PBE+D3(BJ) run on ordered MoS1.25Se0.75 (P3m1, No. 156), point defect As_Se (site 2 of 3), 1 in 9 finished: lattice constant a = 3.195 angstrom, unit cell dimension c = 24.50 angstrom, mean dopant–neighbour distance over the 3 closest atoms = 2.533 angstrom, lattice volume change on a per-atom basis = -0.648 %
DFT-PBEsol run on Mn2IrPd (C2/m, No. 12) finished: lattice constant a = 8.588 angstrom, b = 2.761 angstrom, unit cell dimension c = 4.613 angstrom
DFT-PBEsol run on WMo2 (Cmmm) finished: lattice constant a = 4.440 angstrom, b = 13.30 angstrom, unit cell dimension c = 3.138 angstrom, D_calc = 13.47 g cm⁻³, average distance from each atom to its closest neighbor = 2.714 angstrom, minimum nearest-neighbour distance = 2.713 angstrom
DFT-PBEsol run on NbSiAs (P4/nmm), Ge substituting for Si, 1 in 8 finished: lattice constant a = 3.485 angstrom, unit cell dimension c = 7.886 angstrom, mean dopant–neighbour distance over the 8 closest atoms = 2.582 angstrom, lattice volume change on a per-atom basis = 0.581 %